| Formula | Symmetry | Case | measured | Functional | Result |
|---|---|---|---|---|---|
| HfZr3Se8 | Cmmm | - | - | r2SCAN | density ρ 6.368 g/cc; mean distance to the closest neighbouring atom 2.800 angstrom; unit-cell parameter a 9.716 angstrom; lattice parameter b 13.20 angstrom; unit-cell parameter c 4.408 angstrom; mean bond length between the Se site and its 4 nearest neighbours 2.847 angstrom |
| BZT (barium zinc tantalate) | - | - | density 7.944 g/cm³ (hexagonal perovskite, ceramic, X-ray density), a = 5.779, c = 7.108 Å (hexagonal ordered perovskite, ceramic, sintered 1350 C for 120 h) | r2SCAN | density ρ 7.895 g/cc; mean distance to the closest neighbouring atom 2.168 angstrom; unit-cell parameter a 5.790 angstrom; unit-cell parameter c 7.123 angstrom; mean bond length between the Zn site and its 6 nearest neighbours 2.136 angstrom |
| Na3AuBr4 | I4/mmm | - | - | PBE | density ρ 4.558 g/cc; mean distance to the closest neighbouring atom 2.944 angstrom; unit-cell parameter a 5.986 angstrom; unit-cell parameter c 11.91 angstrom; mean bond length between the Na site and its 6 nearest neighbours 2.999 angstrom |
| Al₂SbBr | P6̄m2 | - | - | rev-vdW-DF2 | density ρ 3.614 g/cc; mean distance to the closest neighbouring atom 2.706 angstrom; unit-cell parameter a 3.634 angstrom; unit-cell parameter c 20.54 angstrom; Al-site bond distance averaged over the first neighbor shell 2.726 angstrom |
| AlTaSe₄ | P6̄m2 | - | - | PBE+D3(BJ) | density ρ 6.948 g/cc; mean distance to the closest neighbouring atom 2.575 angstrom; unit-cell parameter a 3.467 angstrom; unit-cell parameter c 24.05 angstrom; mean bond length between the Se site and its 3 nearest neighbours 2.576 angstrom |
| hexagonal Na3Bi | P63/mmc | - | density 3.7 g/cm³, a = 5.459 Å (Na3As type) | PBEsol | density ρ 3.782 g/cc; mean distance to the closest neighbouring atom 3.163 angstrom; unit-cell parameter a 5.411 angstrom; unit-cell parameter c 9.628 angstrom; mean bond length between the Bi site and its 11 nearest neighbours 3.351 angstrom |
| baddeleyite-type TiO2 | P21/c | at 6 GPa | TiO2 (akaogiite, P21/c) at ambient pressure: density 4.72 g/cm³ | r2SCAN | density ρ 4.708 g/cc; mean distance to the closest neighbouring atom 1.906 angstrom; minimum distance from Ti to any other atom 1.865 angstrom |
| Y₃MnB₇ | Cmcm | - | - | PBEsol | density ρ 5.376 g/cc; mean distance to the closest neighbouring atom 2.039 angstrom; unit-cell parameter a 3.398 angstrom; lattice parameter b 15.63 angstrom; unit-cell parameter c 9.241 angstrom; mean bond length between the Mn site and its 10 nearest neighbours 2.258 angstrom |
| BaPbZr₂O₆ | Amm2 | - | - | PBE | density ρ 6.901 g/cc; mean distance to the closest neighbouring atom 2.174 angstrom; unit-cell parameter a 8.395 angstrom; lattice parameter b 5.938 angstrom; unit-cell parameter c 6.015 angstrom; mean bond length between the Pb site and its 12 nearest neighbours 2.996 angstrom |
| MoSeTe | Pmmn | - | - | rev-vdW-DF2 | density ρ 7.248 g/cc; mean distance to the closest neighbouring atom 2.603 angstrom; unit-cell parameter a 3.419 angstrom; lattice parameter b 13.72 angstrom; unit-cell parameter c 5.911 angstrom |
| Ru4GeSi | P-6m2 | - | - | PBE | density ρ 10.10 g/cc; mean distance to the closest neighbouring atom 2.507 angstrom; unit-cell parameter a 4.253 angstrom; unit-cell parameter c 5.301 angstrom; Ru-site bond distance averaged over the first neighbor shell 2.715 angstrom |
| InGa₂Al₃Sb₆ | Cm | - | - | PBEsol | density ρ 4.933 g/cc; mean distance to the closest neighbouring atom 2.669 angstrom; unit-cell parameter a 7.601 angstrom; lattice parameter b 13.16 angstrom; unit-cell parameter c 7.612 angstrom; cell angle beta (conventional cell) 109.5 deg |
| Cd2BiPTe6 | P31m | - | - | PBE+D3(BJ) | density ρ 6.906 g/cc; mean distance to the closest neighbouring atom 2.800 angstrom; unit-cell parameter a 7.064 angstrom; unit-cell parameter c 6.847 angstrom; mean bond length between the Bi site and its 5 nearest neighbours 3.098 angstrom |
| GaAl₄Sb₅ | R3m | - | - | PBEsol | density ρ 4.495 g/cc; mean distance to the closest neighbouring atom 2.660 angstrom; unit-cell parameter a 4.349 angstrom; unit-cell parameter c 53.22 angstrom; mean bond length between the Sb site and its 4 nearest neighbours 2.662 angstrom |
| GePb₄C | P3m1 | - | - | r2SCAN | density ρ 9.190 g/cc; mean distance to the closest neighbouring atom 2.623 angstrom; unit-cell parameter a 3.630 angstrom; unit-cell parameter c 14.46 angstrom; mean bond length between the Pb site and its 4 nearest neighbours 3.135 angstrom |
| GeTe (germanium monotelluride) | Pnma | - | GeTe (R3m): density 6.2 g/cm³ | rVV10 | density ρ 5.711 g/cc; mean distance to the closest neighbouring atom 2.894 angstrom; unit-cell parameter a 12.31 angstrom; lattice parameter b 4.280 angstrom; unit-cell parameter c 4.420 angstrom; minimum distance from Ge to any other atom 2.894 angstrom |
| CaCuS₂ | P4/mmm | - | - | PBEsol | density ρ 3.632 g/cc; mean distance to the closest neighbouring atom 2.438 angstrom; unit-cell parameter a 4.547 angstrom; unit-cell parameter c 3.710 angstrom; mean bond length between the S site and its 2 nearest neighbours 2.273 angstrom |
| HfTiO₄ (hafnium titanate) | Pmmn | - | HfTiO4 (Pbcn): density 7.21 g/cm³ | PBEsol | density ρ 7.848 g/cc; mean distance to the closest neighbouring atom 1.975 angstrom; unit-cell parameter a 3.448 angstrom; lattice parameter b 3.486 angstrom; unit-cell parameter c 10.22 angstrom; mean bond length between the Ti site and its 4 nearest neighbours 1.947 angstrom |
| La₂GeBr₂ | R3̄m | - | - | r²SCAN+D3(BJ) | density ρ 5.065 g/cc; mean distance to the closest neighbouring atom 3.074 angstrom; unit-cell parameter a 4.405 angstrom; unit-cell parameter c 29.87 angstrom; mean bond length between the Br site and its 3 nearest neighbours 3.095 angstrom |
| Pd₆Ge₂Si | P6̄2m | P6̄2m configuration, 42% heteroatomic pairs | - | PBE | density ρ 9.898 g/cc; mean distance to the closest neighbouring atom 2.522 angstrom; unit-cell parameter a 6.662 angstrom; unit-cell parameter c 7.087 angstrom |
| NbLi | Pm3̄m | - | - | PBEsol | density ρ 5.610 g/cc; mean distance to the closest neighbouring atom 2.678 angstrom; unit-cell parameter a 3.092 angstrom; mean bond length between the Li site and its 8 nearest neighbours 2.678 angstrom |
| SrAl₂HfO₆ | Imm2 | - | - | PBE | density ρ 6.475 g/cc; mean distance to the closest neighbouring atom 1.976 angstrom; unit-cell parameter a 5.384 angstrom; lattice parameter b 7.528 angstrom; unit-cell parameter c 5.265 angstrom; mean bond length between the Hf site and its 5 nearest neighbours 2.124 angstrom |
| CsCuH₄SO₅ | Cm | - | - | PBE | density ρ 3.180 g/cc; mean distance to the closest neighbouring atom 1.450 angstrom; unit-cell parameter a 12.42 angstrom; lattice parameter b 5.869 angstrom; unit-cell parameter c 4.737 angstrom; cell angle beta (conventional cell) 109.0 deg |
| Ag₆GeCrS₈ | Pm | - | - | PBEsol | density ρ 5.054 g/cc; mean distance to the closest neighbouring atom 2.276 angstrom; unit-cell parameter a 6.553 angstrom; lattice parameter b 7.672 angstrom; unit-cell parameter c 6.721 angstrom; cell angle beta (conventional cell) 90.83 deg |
| PbHg₅S₃Se₃ | Cm | - | - | r2SCAN | density ρ 7.362 g/cc; mean distance to the closest neighbouring atom 2.610 angstrom; unit-cell parameter a 15.63 angstrom; lattice parameter b 4.325 angstrom; unit-cell parameter c 10.51 angstrom; cell angle beta (conventional cell) 101.6 deg |
| Mg₃As₂O₈ | P2₁/c | - | - | PBE | density ρ 3.234 g/cc; mean distance to the closest neighbouring atom 1.785 angstrom; unit-cell parameter a 5.368 angstrom; lattice parameter b 8.470 angstrom; unit-cell parameter c 9.136 angstrom; cell angle beta (conventional cell) 119.9 deg |
| W2Nb2S3Se5 | Pm | - | - | PBE+D3(BJ) | density ρ 7.407 g/cc; mean distance to the closest neighbouring atom 2.473 angstrom; unit-cell parameter a 5.719 angstrom; lattice parameter b 3.302 angstrom; unit-cell parameter c 12.40 angstrom; cell angle beta (conventional cell) 91.31 deg |
| NiSiN₂ | P3m1 | - | - | PBEsol | density ρ 4.898 g/cc; mean distance to the closest neighbouring atom 1.778 angstrom; unit-cell parameter a 2.898 angstrom; unit-cell parameter c 5.350 angstrom; mean bond length between the Ni site and its 4 nearest neighbours 1.942 angstrom |
| WMo3S8 | Imm2 | - | - | rev-vdW-DF2 | density ρ 5.635 g/cc; mean distance to the closest neighbouring atom 2.410 angstrom; unit-cell parameter a 3.168 angstrom; lattice parameter b 24.68 angstrom; unit-cell parameter c 5.488 angstrom; mean bond length between the S site and its 3 nearest neighbours 2.411 angstrom |
| MoH | P4₂/mmc | - | - | PBE | density ρ 8.445 g/cc; mean distance to the closest neighbouring atom 1.837 angstrom; unit-cell parameter a 2.965 angstrom; unit-cell parameter c 4.338 angstrom; mean bond length between the Mo site and its 4 nearest neighbours 1.837 angstrom |
| CoAg | Pmmn | - | - | PBE | density ρ 9.467 g/cc; mean distance to the closest neighbouring atom 2.649 angstrom |
| Mg₅Cu₂O₇ | I4/mmm | - | - | PBE | density ρ 4.453 g/cc; mean distance to the closest neighbouring atom 2.105 angstrom; unit-cell parameter a 3.012 angstrom; unit-cell parameter c 29.64 angstrom; mean bond length between the Cu site and its 6 nearest neighbours 2.129 angstrom |